DFT results

HfTeHI (Cm) / r2SCAN+D3(BJ) / mean atomic volume: 22.6 Å³ per atom
AgAuIn2S4 (I-4) / WC / mean atomic volume: 23.8 Å³ per atom